{"compound": "ScMgNiIr", "space_group": "F-43m", "method": "r2SCAN", "reflection dip wavelength λ_dip [nm]": 430, "dip reflectivity R_dip [%]": 35}
{"compound": "ZrRhPdCu", "space_group": "F-43m", "method": "r2SCAN", "reflection dip wavelength λ_dip [nm]": 520, "dip reflectivity R_dip [%]": 49}
{"compound": "Rh4Pt", "space_group": "Immm", "method": "r2SCAN", "reflection dip wavelength λ_dip [nm]": 400, "dip reflectivity R_dip [%]": 74}
{"compound": "CaNi6Sn6", "space_group": "Immm", "method": "r2SCAN", "reflection dip wavelength λ_dip [nm]": 530, "dip reflectivity R_dip [%]": 46}
{"compound": "FeIr2Pt", "space_group": "I-4m2", "method": "r2SCAN", "reflection dip wavelength λ_dip [nm]": 700, "dip reflectivity R_dip [%]": 65}
{"compound": "Li2CaIn", "space_group": "Fm-3m", "method": "r2SCAN", "reflection dip wavelength λ_dip [nm]": 440, "dip reflectivity R_dip [%]": 42}
{"compound": "Sc6GeP2Te3", "space_group": "C2/m", "method": "r2SCAN", "reflection dip wavelength λ_dip [nm]": 450, "dip reflectivity R_dip [%]": 35}
{"compound": "Ba2AgBi3", "space_group": "Pmm2", "method": "r2SCAN+rVV10", "reflection dip wavelength λ_dip [nm]": 700, "dip reflectivity R_dip [%]": 38}
{"compound": "B2 ScAg", "space_group": "Pm-3m", "method": "r2SCAN", "reflection dip wavelength λ_dip [nm]": 540, "dip reflectivity R_dip [%]": 31}
{"compound": "Sr2MgPd3Sb4", "space_group": "P-4m2", "method": "r2SCAN", "reflection dip wavelength λ_dip [nm]": 560, "dip reflectivity R_dip [%]": 27}
{"compound": "Ag3Au", "space_group": "I4/mmm", "method": "r2SCAN", "reflection dip wavelength λ_dip [nm]": 400, "dip reflectivity R_dip [%]": 26}
{"compound": "HfFe4In", "space_group": "F-43m", "method": "r2SCAN", "reflection dip wavelength λ_dip [nm]": 440, "dip reflectivity R_dip [%]": 46}